Calculated properties

hybrid DFT (HSE06) gives YO2 (space group C2/m) (remark: doubtful: it includes the strain energy of another functional's geometry) an energy of formation of -3.2 eV/atom.